Computed values

Formula; Space group; Functional; Density of states effective mass for electrons m_de with the HSE06 hybrid functional [m0]; HSE06 Fermi surface complexity factor for electrons; HSE06 electron effective mass along the lightest direction [m0]; m_e* (HSE06, heaviest direction) [m0]; Smallest HSE06-calculated vertical energy difference between the electron band and the next band near the CB edge [eV]; Assured electron complexity factor (HSE06)
ordered BiSbTe₁.₅Se₁.₅; R3m; HSE06; 0.43; 3; 0.15; 0.66; 0.10; 3